## L12 InSc3 (111) surface, t_film = 10.3 Å
PET-MAD-S 1.6 (machine-learned potential) results
E_surf: 1.3 J m⁻²

## indium monoantimonide (InSb), (110) surface plane, t_film = 4.7 Å
HSE06 results
ionisation energy: 5.2 eV
observed: ionisation energy = 4.77 eV (single crystal, (110) face, photoelectric threshold)